Simulation summary

Formula	Space group	Method	Modulus of rigidity [GPa]	Modulus of elasticity [GPa]
Be2 Ca1 N2	P4/mbm	DFT-r2SCAN	53	139
SrCaI4	P212121	r2SCAN+rVV10	11	28
Al4 As1 Sb3	P-43m	r2SCAN+rVV10	35	87
Hf15MoGe16	Cm	DFT-r2SCAN	69	177